First-principles data

Task: estimate the HISS result for MnFe₃B₄ (#25).
Answer: net moment 1.2 μB/atom

Task: estimate the r2SCAN+rVV10 result for K₂BaTa₂O₇ (#139) (fixed K₂SrTa₂O₇ cell).
Answer: mean electron mass 0.45 m_e

Task: estimate the DFT-r2SCAN result for Sr2CaGa2P4 (P1) (+0.5% uniaxial strain along [100]).
Answer: longest distance from Ga to its first shell of neighbours 2.457 Å

Q: What does DFT-r2SCAN give for PtNi₃Si₂ (#187) (pressurized to 1.5 GPa)?
A: The change in volume is -0.683 %.

Q: What does DFT-r2SCAN give for Hf6CuGa2 (P-62m)?
A: The density is 12.19 g/cm³, the mean distance to the nearest neighbour is 2.772 Å, the lattice constant a is 7.698 Å, the lattice constant c is 3.381 Å and the mean distance from the Cu site to its 6 nearest neighbours is 2.620 Å.

Task: estimate the DFT-PBEsol result for CdGa2SiAs4 (I-42m).
Answer: elastic Debye temperature 311.8 K

Q: What does DFT-r2SCAN give for Cu₆Si (#166)?
A: The density is 8.390 g/cm³, the mean distance to the nearest neighbour is 2.439 Å, the lattice constant a is 4.030 Å, the lattice constant c is 17.28 Å and the mean distance from the Si site to its 14 nearest neighbours is 2.629 Å.

Task: estimate the DFT-r2SCAN result for Y₄Zn₃In (#166) (-1% biaxial strain parallel to (112̄0)).
Answer: volume 23 Å³/atom